WMn3O6 (R3); r2SCAN+U; stabilisation energy of the lowest-energy order found (collinear or non-collinear) with respect to the candidate's own magnetic order: 0.4 meV per magnetic atom; energy gain of noncollinear order at fixed geometry: 0.0 meV per magnetic atom; angle between the closest noncollinear magnetic moments: 84 degrees; noncollinear (NCL) energy gain ΔE vs. the lowest collinear (CL) state: 0.4 meV per magnetic atom; stabilisation energy of non-coplanar magnetic order with respect to the lowest-energy planar or collinear order: 0.0 meV per magnetic atom; E_FM − E_min (minimum over collinear and non-collinear orders): 34 meV per magnetic atom
cubic perovskite KMnF3 (Pm-3m); r2SCAN+U; stabilisation energy of the lowest-energy order found (collinear or non-collinear) with respect to the candidate's own magnetic order: 0.0 meV per magnetic atom; energy gain of noncollinear order at fixed geometry: 0.0 meV per magnetic atom; noncollinear (NCL) energy gain ΔE vs. the lowest collinear (CL) state: 0.0 meV per magnetic atom; stabilisation energy of non-coplanar magnetic order with respect to the lowest-energy planar or collinear order: 0.0 meV per magnetic atom; E_FM − E_min (minimum over collinear and non-collinear orders): 33 meV per magnetic atom; net magnetization after relaxing the spin orientations: 0.00 T